With GGA-PBEsol, we obtain for triclinic ZnCu2Al2Te6 [P1, No. 1] a formation energy per atom of -0.22 eV/atom.
With PET-OMat-S (machine-learned potential), we obtain for orthorhombic ZrTi2Pt4Si4 [Imm2, No. 44] a formation energy per atom of -0.88 eV/atom.
With DFT-LDA, we obtain for triclinic BiTeSe4 [P-1, No. 2] (remark: doubtful: it includes the strain energy of another functional's geometry) a formation energy per atom of -0.04 eV/atom.
With HSE, we obtain for monoclinic BaSbP2 [C2/m, No. 12] (remark: doubtful: it includes the strain energy of another functional's geometry) a formation energy per atom of -0.66 eV/atom.
With r²SCAN+D3(BJ)-ATM+SOC, we obtain for AlIn2Ga3As2Sb4 [C222] (remark: doubtful: it includes the strain energy of another functional's geometry) a formation energy per atom of 0.04 eV/atom.
Calculations on trigonal ordered PtSe0.5S1.5 [P-3m1, No. 164] with DFT-LDA (remark: doubtful: it includes the strain energy of another functional's geometry) yield a formation energy per atom of -0.57 eV/atom.
With PET-OMat-S (machine-learned potential), we obtain for orthorhombic Sc6NiZn5 [Cmmm, No. 65] a formation energy per atom of -0.40 eV/atom.
With BEEF-vdW, we obtain for trigonal Ti6NO [P-31c, No. 163] (remark: doubtful: it includes the strain energy of another functional's geometry) a formation energy per atom of -1.15 eV/atom.
With SG4, we obtain for monoclinic ordered PtTe0.375Se0.625 [Cm, No. 8] (remark: doubtful: it includes the strain energy of another functional's geometry) a formation energy per atom of -0.30 eV/atom.
With HSE, we obtain for tetragonal YCuP [I41md, No. 109] (remark: doubtful: it includes the strain energy of another functional's geometry) a formation energy per atom of -1.14 eV/atom.
Calculations on PtZn3 [Pmmn] with r²SCAN yield a formation energy per atom of -0.42 eV/atom.
Calculations on rhombohedral LiSnAs [R-3m, No. 166] with HSE (remark: doubtful: it includes the strain energy of another functional's geometry) yield a formation energy per atom of -0.40 eV/atom.